compound & symmetry & method & resistivity times mean free path along worst axis [×10⁻¹⁶ Ω m²] \\
\hline
monoclinic Na3CuSb3 & C2/m, monoclinic & r²SCAN+rVV10 & 75.8 \\